PET-OMAD-S (machine-learned potential) run on TaVC2 in P4/mmm finished: bulk modulus = 298 GPa
PET-OMat-S (machine-learned potential) run on KFeTi2O6 in P4/mmm finished: lowest optical phonon at the zone centre (negative if imaginary) = -181.1 cm⁻¹
GGA-PBEsol run on Ga₂InYO₆ in P3̄m1, no. 164 finished: lowest optical phonon at the zone centre (negative if imaginary) = 90.73 cm⁻¹
MS2 run on Heusler MnNi₂Ge finished: net moment = 1.04 μB/atom